low-density amorphous InGaZnO4 (5.53 g/cm³), Ga atom (bonded to 5 O; 2.85 Å from the defect) at interstitial H (charge -1; as a hydroxyl; nearest metals Zn at 2.6 Å, In at 2.8 Å, Ga at 2.9 Å, Ga at 2.9 Å and In at 3.1 Å)
functional: HSE06 on r²SCAN geometries
remark: such values missed their lab check; a learned potential made the glass; it may ionize in a larger cell; metals trap two of the electrons, and in HSE06 such forms are almost never as stable as charge +1
nuclear quadrupole coupling constant C_Q of ⁷¹Ga: -16.6 MHz

amorphous In-Ga-Zn oxide (In:Ga:Zn = 2:3:1), Ga atom (bonded to 4 O at 1.77 to 1.86 Å), defect-free, quenched sample 2
functional: r²SCAN with semicore states
remark: such values missed their lab check; a learned potential made the glass; the sign means little, as η is near 1
nuclear quadrupole coupling constant C_Q of ⁷¹Ga: 14.8 MHz

In-Ga-Zn oxide (amorphous, 2:1:1 metal atomic ratio), Ga atom (bonded to 4 O; 2.56 Å from the defect) at an O vacancy (charge +2; the missing O was bonded to 1 In and 2 Ga; nearest metals Ga at 2.3 Å, In at 2.5 Å, Ga at 2.6 Å, In at 3.1 Å and In at 3.6 Å)
functional: HSE06 on r²SCAN geometries
remark: such values missed their lab check; a learned potential made the glass
nuclear quadrupole coupling constant C_Q of ⁷¹Ga: 23.5 MHz

amorphous Ga2O3, Ga atom (bonded to 4 O; 3.33 Å from the defect) at interstitial H (charge -1; as H on metal; nearest metals Ga at 1.5 Å, Ga at 1.9 Å, Ga at 2.9 Å, Ga at 3.2 Å and Ga at 3.3 Å)
functional: LAK on r²SCAN geometries
remark: such values missed their lab check; a learned potential made the glass; usually not the lowest form at this charge
nuclear quadrupole coupling constant C_Q of ⁷¹Ga: 25.9 MHz

amorphous In-Ga-Zn oxide (In:Ga:Zn = 5:1:3), Ga atom (bonded to 4 O; 3.19 Å from the defect) at an O vacancy (charge +2; the missing O was bonded to 1 In, 1 Ga and 2 Zn; nearest metals Zn at 2.0 Å, Zn at 2.3 Å, In at 2.6 Å, Ga at 2.9 Å and Ga at 3.2 Å)
functional: LAK on r²SCAN geometries
remark: such values missed their lab check; a learned potential made the glass; includes a lasting rearrangement of the glass
nuclear quadrupole coupling constant C_Q of ⁷¹Ga: 10.1 MHz

amorphous In-Ga-Zn oxide (In:Ga:Zn = 1:4:1), Ga atom (with a share of the trapped electrons; neighbours O at 1.87, 1.89 and 1.93 Å; nearest metal In at 2.60 Å; 3.46 Å from the defect) at interstitial H (charge -1; as a hydroxyl; nearest metals Ga at 2.4 Å, Ga at 2.4 Å, Ga at 2.5 Å, In at 2.7 Å and In at 2.9 Å)
functional: HSE06 on r²SCAN geometries
remark: such values missed their lab check; a learned potential made the glass; metals trap two of the electrons, and in HSE06 such forms are almost never as stable as charge +1; includes a lasting rearrangement of the glass
nuclear quadrupole coupling constant C_Q of ⁷¹Ga: 21.0 MHz
EFG asymmetry parameter η: 0.51

amorphous ternary oxide containing indium and gallium in a mole ratio of 1 to 5, Ga atom (bonded to 4 O; 3.88 Å from the defect) at an O vacancy holding one H (charge -1; as H on metal; the missing O was bonded to 1 In and 2 Ga; nearest metals Ga at 1.9 Å, In at 2.0 Å, Ga at 2.4 Å, Ga at 3.4 Å and Ga at 3.6 Å)
functional: LAK on r²SCAN geometries
remark: such values missed their lab check; a learned potential made the glass; metals trap two of the electrons, and in HSE06 such forms are almost never as stable as charge +1
nuclear quadrupole coupling constant C_Q of ⁷¹Ga: 25.9 MHz

amorphous In-Ga-Zn oxide (In:Ga:Zn = 1:3:2), Ga atom (bonded to 4 O; 3.16 Å from the defect) at an O vacancy (charge +2; the missing O was bonded to 2 Ga and 1 Zn; nearest metals Ga at 2.3 Å, Zn at 2.7 Å, Ga at 3.2 Å, Ga at 3.4 Å and Zn at 3.5 Å)
functional: LAK on r²SCAN geometries
remark: such values missed their lab check; a learned potential made the glass
nuclear quadrupole coupling constant C_Q of ⁷¹Ga: 31.4 MHz